With GGA-PBEsol, we obtain for Au<sub>4</sub>CoAgSn<sub>6</sub> [P3m1] a crystal density of 10.85 g/cm^3, a mean NN distance of 2.722 Å, a lattice parameter a of 4.224 Å, a lattice parameter c of 16.52 Å and an avg. NN distance at the Co site (8 neighbors) of 2.623 Å.
With GGA-PBE, we obtain for Ni<sub>3</sub>AgCu<sub>2</sub>In<sub>2</sub> [Pmm2] a crystal density of 9.201 g/cm^3, a mean NN distance of 2.617 Å, a lattice parameter a of 4.388 Å, a unit-cell parameter b of 5.625 Å, a lattice parameter c of 4.684 Å and an avg. NN distance at the In site (12 neighbors) of 2.752 Å.
With GGA-PBEsol, we obtain for SnZn<sub>3</sub>S<sub>4</sub> [Cmmm] a crystal density of 5.228 g/cm^3, a mean NN distance of 2.536 Å, a lattice parameter a of 7.378 Å, a unit-cell parameter b of 10.34 Å, a lattice parameter c of 3.689 Å and an avg. NN distance at the Zn site (6 neighbors) of 2.566 Å.
With GGA-PBEsol, we obtain for Sr<sub>2</sub>SnNbO<sub>6</sub> [Pmm2] a crystal density of 5.978 g/cm^3, a mean NN distance of 2.155 Å, a lattice parameter a of 4.058 Å, a unit-cell parameter b of 8.132 Å, a lattice parameter c of 4.064 Å and an avg. NN distance at the Nb site (6 neighbors) of 2.017 Å.
Calculations on V<sub>3</sub>O<sub>4</sub> [Fd-3m] (biaxially strained by -1.2% in the (001) plane) with GGA-PBEsol yield a crystal density of 4.914 g/cm^3, a mean NN distance of 1.952 Å, a first-shell V bond distance (max.) of 2.051 Å and a strain perpendicular to the (001) plane of 4.960 %.
Calculations on Ga2BAs3 [P3m1] with GGA-PBE yield a crystal density of 5.085 g/cm^3, a mean NN distance of 2.286 Å, a lattice parameter a of 3.852 Å, a lattice parameter c of 9.530 Å and an avg. NN distance at the B site (4 neighbors) of 2.256 Å.
With GGA-PBE, we obtain for SnGeC<sub>6</sub> [P-42m] a crystal density of 5.710 g/cm^3, a mean NN distance of 1.773 Å, a lattice parameter a of 4.143 Å, a lattice parameter c of 4.463 Å and an avg. NN distance at the C site (4 neighbors) of 1.800 Å.
Calculations on TaSn [P-6m2] with GGA-PBE yield a crystal density of 8.576 g/cm^3, a mean NN distance of 2.800 Å, a lattice parameter a of 4.849 Å, a lattice parameter c of 2.849 Å and an avg. NN distance at the Ta site (4 neighbors) of 2.812 Å.
Calculations on AlGe2TaO6 [P4/mmm] with GGA-PBEsol yield a crystal density of 6.516 g/cm^3, a mean NN distance of 2.013 Å, a lattice parameter a of 3.863 Å, a lattice parameter c of 7.672 Å and an avg. NN distance at the Al site (6 neighbors) of 1.904 Å.
Calculations on Pt<sub>3</sub>Ag<sub>2</sub>Cu<sub>7</sub> [P-4m2] with GGA-PBEsol yield a crystal density of 13.08 g/cm^3, a mean NN distance of 2.601 Å, a lattice parameter a of 3.707 Å, a lattice parameter c of 11.51 Å and an avg. NN distance at the Pt site (12 neighbors) of 2.653 Å.
With GGA-PBEsol, we obtain for aluminum nitride (AlN) [P6<sub>3</sub>/mmc] (initial structure: NiAs type) a crystal density of 4.026 g/cm^3, a mean NN distance of 2.038 Å, a lattice parameter a of 2.836 Å, a lattice parameter c of 4.856 Å and a shortest Al nearest-neighbor distance of 2.038 Å. In experiments on AlN (P63mc), the density is 3.23 g/cm³ (298 K).
With r²SCAN, we obtain for KSb<sub>2</sub> [Fd-3m] a crystal density of 4.840 g/cm^3, a mean NN distance of 3.435 Å, a lattice parameter a of 9.188 Å and an avg. NN distance at the Sb site (6 neighbors) of 3.249 Å.